First-principles data

## Rh (space group Fm-3m), free-standing 3.08 nm thick (111) film, 14 atomic layers, with 8 O atoms/nm² adsorbed in an ordered layer on the top face, 300 K, current along [10-1]
PBEsol on rescaled r2SCAN geometries results
remark: not checked against measurements; for the clean film: functionals differ widely on its moments
ratio to the clean film's ballistic conductance (along the same crystal direction): 0.833

## cobalt (space group P6_3/mmc, hexagonal), isolated 0.79 nm thick (0001) slab, thickness: 4 atomic layers, top-side adsorbate: ordered O at 9.6 atoms/nm², temperature: 300 K, transport direction: [11-20]
RPBE on rescaled PBEsol geometries results
remark: not checked against measurements; for the clean film: a lower magnetic state may have been missed
ratio to the clean film's ballistic conductance (along the same crystal direction): 0.712

## tantalum nitride (space group P-6m2, hexagonal), isolated 1.3 nm thick (0001) slab, 9 atomic layers, Ta-terminated on both sides, ordered Cl adlayer of 6.7 atoms/nm² on the top surface, T = 300 K, transport along [1-100]
r2SCAN meta-GGA results
remark: not checked against measurements; a slightly lower magnetic state may exist; the adsorbed atoms are so close that they probably repel and overlap; for the clean film: magnetic here, unlike the bulk, perhaps spuriously; for the clean film: functionals differ widely on its moments; for the clean film: not relaxed again in its lowest spin state; for the clean film: another spin state competes
ratio to the clean film's ballistic conductance (along the same crystal direction): 0.761

## scandium trialuminide (space group Pm-3m, cubic), isolated 0.71 nm thick (111) slab, thickness: 3 atomic layers, top-side adsorbate: ordered F at 3.5 atoms/nm², temperature: 300 K, transport direction: [1-21]
r2SCAN meta-GGA results
remark: not checked against measurements; for the clean film: very sensitive to the Fermi level
ratio to the clean film's ballistic conductance (along the same crystal direction): 1.04

## titanium disilicide (space group Fddd, orthorhombic), isolated 1.24 nm thick (111) slab, cell setting a shortest and c longest, 20 layers thick, Si termination top and bottom with the cut 0.28 Å above the next Si layer, ordered adsorbed F at 4.4 nm⁻² on the top side only, 300 K, current flowing along [10-1]
PBEsol on rescaled r2SCAN geometries results
remark: not checked against measurements; for the clean film: partly reconstructed from the ideal cut
ratio to the clean film's ballistic conductance (along the same crystal direction): 0.948

## molybdenum phosphide (space group P-6m2, hexagonal), isolated 1.13 nm thick (11-20) slab, thickness: 7 atomic layers, top-side adsorbate: ordered Cl at 5.6 atoms/nm², temperature: 300 K, transport direction: [1-100]
PBEsol on rescaled r2SCAN geometries results
remark: not checked against measurements; functionals differ widely on its moments; the adsorbed atoms are so close that they probably repel and overlap; for the clean film: very sensitive to the Fermi level
ratio to the clean film's ballistic conductance (along the same crystal direction): 1.44

## copper dialuminide (space group I4/mcm, tetragonal), isolated 1.12 nm thick (101) slab, conduction along [1-1-1] at 300 K, slab of 18 atomic layers cleaved to leave Al 0.34 Å above the underlying Cu plane on each face, ordered array of 4.3 H adatoms per nm² on the upper face
RPBE on rescaled r2SCAN geometries results
remark: not checked against measurements; for the clean film: partly reconstructed from the ideal cut
ratio to the clean film's ballistic conductance (along the same crystal direction): 0.911